dissociation step *CH3C(C)CH → *CH3CC + *CH on the (110) facet of CoAl terminated by both Al and Co / rev-vdW-DF2 (remark: not checked against measurements) / energy change of the surface reaction, each species adsorbed on its own -0.43 eV
CH3CH2C(O)CCHCHCH* → CH3CH2C(O)CCHCHC* + H* on Co(0001) / RPBE//rev-vdW-DF2 (remark: not checked against measurements) / energy change of the surface reaction, each species adsorbed on its own -0.06 eV
otherwise unpassivated Si(001)-(2×1), reaction SiH2* → SiH* + H* (decomposition of an adsorbed fragment; the group's H moves to a surface Si atom that is two bonds from its site) bridging the two atoms of one dimer (Si and Si), 2.36 nm² cell / HSE06-D3(BJ)//r2SCAN+rVV10 (remark: not checked against measurements; the path was followed in a higher electronic state) / net energy change on reaction, ΔE 0.14 eV
clean Si(001)-2x1, reaction PH3(g) → PH2* + H* (dissociative adsorption; PH2 goes to the Si atom and H to the Sb atom) at the two atoms of one dimer (bare Si and bare Sb), 2.36 nm² cell / rev-vdW-DF2//r2SCAN+rVV10 (remark: not checked against measurements) / E_rxn (product vs. separated reactants) -0.53 eV
bare (100) face of TiN, reaction Ru(tmm)(CO)3 → Ru(tmm)(CO)2* + CO* (Ru(tmm)(CO)3 = tricarbonyl(trimethylenemethane)ruthenium) at a full inhibitor layer of hexanethiol (bound by HexSH → C6H13S* + ½ H2; 5.6 per nm²), less one molecule per cell,, 1.78 nm² cell / r2SCAN+rVV10 (remark: not checked against measurements) / reaction energy with the products still adsorbed, referenced to the separated reactants 1.60 eV
*AlClI3 → *AlI3 + *Cl on the Al/Ni-terminated NiAl(110) facet / r2SCAN+rVV10//rev-vdW-DF2 (remark: this method puts whole depositions too far uphill; an adsorbate has partly split) / energy change of the surface reaction, each species adsorbed on its own 0.60 eV
the reaction H2O* → OH* + H* on Mo(110) precovered with 2.3 (Cp) per nm², 1.75 nm² cell / r2SCAN+rVV10//rev-vdW-DF2 (remark: not checked against measurements) / energy change of the surface reaction, each species adsorbed on its own -1.56 eV
reaction C2* → 2 C* on Si-terminated tetragonal WSi2(112) / RPBE//rev-vdW-DF2 (remark: not checked against measurements; the surface itself rearranges) / energy change of the surface reaction, each species adsorbed on its own 0.31 eV
splitting of the adsorbed acetylacetonate complex RuO(acac) into surface-bound Ru(acac) and O species on Ru(0001), acac: acetylacetonate / rev-vdW-DF2 (remark: this method puts whole depositions too far uphill) / energy change of the surface reaction, each species adsorbed on its own -0.23 eV
reaction SiH3CH3* → CH3* + SiH3* on Ni-terminated δ-Ni2Si(100) (axes b < a < c) / rev-vdW-DF2 (remark: not checked against measurements) / energy change of the surface reaction, each species adsorbed on its own -0.04 eV
otherwise H-passivated Si(110) surface, reaction SiH2CH3* → SiH* + CH4(g) (elimination from an adsorbed fragment; the group's CH3 leaves with one of its own H atoms) at two bonded surface atoms (Ge-SiH2CH3 and Ge-H), 1.25 nm² cell / ωB97M-V//r2SCAN+rVV10 (remark: not checked against measurements) / reaction energy with products at infinite separation 1.96 eV / ΔE_rxn (adsorbed products, before desorption) 1.78 eV / energy of desorption of the gaseous product 0.18 eV
reaction Al(N(CH3)2)Cl* → Al(N(CH3)2)* + Cl* on Al-terminated θ-CuAl2(001) / optB88-vdW//rev-vdW-DF2 (remark: this method puts whole depositions too far uphill) / energy change of the surface reaction, each species adsorbed on its own 0.59 eV